DFT results

According to harmonic transition-state theory on optB88-vdW//rev-vdW-DF2, the elementary step AlCl2* + * → AlCl* + Cl* on Mo(110) (remark: the same calculation in rev-vdW-DF2 missed its lab check on barriers) has a log10 of the forward rate constant in s⁻¹ at 200 °C of 12.3, a log10 of the forward rate constant in s⁻¹ at 300 °C of 12.3, a log10 of the forward rate constant in s⁻¹ at 400 °C of 12.3 and a log10(k_rev/s⁻¹) at 300 °C, per site at unit coverages of 6.6.
At the r²SCAN-D4/SMD//B3LYP-D4 with 12 explicit outer waters level, the aqueous equilibrium [B(OH)3] + H3PO4 ⇌ [B(H2PO4)(OH)2(H2O)] (ligand, in any protonation state: phosphate) (remark: not checked against measurements, and ωB97M-V/SMD's mean absolute error on binding constants is 1.8 log units) shows a decimal logarithm of the equilibrium constant K at 25 °C of -2.0.
At the r²SCAN+rVV10 level, the etch step (*N)2(*NH)Si(OCH3) + HF(g) → (*N)2SiF(OCH3)···*NH2 (HF adding across the Si-N back bond (to *NH)) on β-Si3N4(0001) with 6.0 NH2 and 6.0 NH per nm² (1.50 nm² cell) shows a change in outward dipole moment per cell from the initial surface to the adsorbed products of -0.10 e Å.
According to PBEsol on r²SCAN+rVV10 geometries, a Pca2_1 Hf0.5Zr0.5O2 (101) slab in vacuum (8 cation layers) ([001] polar axis, layer-by-layer Hf/Zr ordering, in-plane lattice vectors relaxed, as-cut reference areas, adsorbate-free, faces assigned by as-cut polarity) (remark: not checked against measurements) has a ΔE_bulk of the parent phase relative to the m-phase (P21/c) of 55.2 meV per cation.
At the HSE06 on r²SCAN+rVV10 geometries level, polar orthorhombic (Pca21) ZrO2 with Si on 6.25% of the cation sites (σ = 0, one Zr30Si2O64 SQS supercell, coherent polarization reversal with polar/spacer layer exchange) (remark: not checked against measurements; the path passes a structure below both polar states) shows a barrier height for polarization switching of 14.4 meV per formula unit.
At the ωB97M-V//r²SCAN+rVV10 level, dicarbonyl(methylcyclopentadienyl)(nitrosyl)molybdenum adsorbed on a full inhibitor layer of bis(dimethylamino)dimethylsilane (bound by SiMe2(NMe2)2 + H* → SiC4H12N* + C2H7N; 1.8 per nm²) on a-Al2O3 (7.2 OH/nm²) (in-plane cell area 1.11 nm²) (remark: not checked against measurements; one patch of a glass that a learned potential made; the slab has a lower form) shows an adsorption energy of the intact molecule, negative when bound of -0.71 eV.
According to GGA-PBEsol, wurtzite AlN with Mg on 12.5% of the cation sites and Ge on 12.5% of the cation sites (stress-free, one quasi-random Al36Mg6Ge6N48 cell, single domain) (remark: not checked against measurements) has an e33 of 1.47 C/m², an e31 of -0.60 C/m², an e15 of -0.35 C/m² and an e31,f of -1.06 C/m².
At the r²SCAN on r²SCAN+rVV10 geometries level, a C atom (bonded to H and 2 O) of intact adsorbed HCOOH on a-InGaZnO4 (6.9 OH/nm²) (areal coverage of 0.86 per square nanometer) (remark: one small patch, and a learned potential made the glass; the surface is metastable, as it has a lower form) shows a Bader effective charge of carbon in the ground state of 1.68 e.
According to r²SCAN on HSE06 geometries, Cu on Zr's site in monoclinic ZrO2 (space group P21/c) (charge 0, spin 1/2, about C1 symmetry) has a total spin population on the Cu atoms of 0.00 electrons, a total spin population on the O atoms of 1.03 electrons and a total spin population on the Zr atoms of -0.04 electrons.
At the dielectric-dependent range-separated hybrid r²SCAN level, freestanding monolayer h-BN with H substituted at the N site shows a most stable charge state for E_F at midgap of 0.00 e, a highest thermodynamically stable charge state of 2 e and a most negative stable charge state of -1 e.
At the r²SCAN-D4//ωB97X-D3(BJ) level, the gas-phase dissociative electron attachment e⁻ + In(Me-amd) → In + Me-amd⁻ (Me-amd: N,N'-dimethylacetamidinato) (remark: not checked against measurements) shows a 0 K thermochemical limit for the reaction of 1.55 eV.
According to HSE06, Ti2ZrO (space group Cmmm) (r2SCAN-optimized geometry with lattice parameters c < a < b) has a ballistic conductance per unit area across the (001) plane of 0.333 ×10¹⁵ S/m², a ballistic conductance per unit area across the (100) plane of 0.573 ×10¹⁵ S/m², a ballistic conductance per unit area across the (010) plane of 0.501 ×10¹⁵ S/m², a ballistic conductance per unit area across the (110) plane of 0.555 ×10¹⁵ S/m², a ballistic conductance per unit area across the (101) plane of 0.444 ×10¹⁵ S/m² and a ballistic conductance per unit area across the (011) plane of 0.373 ×10¹⁵ S/m².
At the HSE06 level, an O atom (bonded to 2 Si at 1.62 to 1.65 Å with an angle of 137°; 2.0 Å from the defect's centre; 1.9 Å into the amorphous SiO2 from the interface) at a Si dangling bond (backed by three O) with added F (charge 0; 2.9 Å into the amorphous SiO2 from the interface) in a stack of SiO2/Si(001) interface (remark: one small model of the interface) shows a net charge on O from ground-state IAO population analysis of -0.92 e.
At the r²SCAN level, a Ga atom (bonded to 4 O; 3.03 Å from the defect) at interstitial H (charge -1; as H on metal; nearest metals Ga at 1.6 Å, Ga at 2.4 Å, Ga at 2.9 Å, Ga at 3.0 Å and Zn at 3.1 Å) in amorphous Ga-Zn-O with Ga:Zn = 5:1 (remark: such values missed their lab check; a learned potential made the glass; usually not the lowest form at this charge) shows a ⁷¹Ga quadrupolar coupling constant C_Q of 17.1 MHz and a quadrupolar asymmetry of 0.29.
According to optB88-vdW//r²SCAN+rVV10, the reaction [C6H13S]* + Hf(NMe2)4 → NMe2* + [C6H13S]Hf(NMe2)3 (Hf(NMe2)4 = tetrakis(dimethylamido)hafnium) at a full inhibitor layer of hexanethiol (bound by HexSH + OH* → C6H13S* + H2O; 4.2 per nm²) on a-HfO2 (6.7 OH/nm²) (in-plane cell area 1.19 nm²) (remark: not checked against measurements; one patch of a glass that a learned potential made; the separated products may be too high) has an E(separated products) − E(separated reactants) of 1.92 eV.
According to rev-vdW-DF2, dissociation of adsorbed cyclo[C(CHCH)CHCHCHCH] into cyclo[C(CHCH)CCHCHCH]* and H* on Ir(211) (remark: not checked against measurements) has a Δ_rE for separately adsorbed species of -0.27 eV.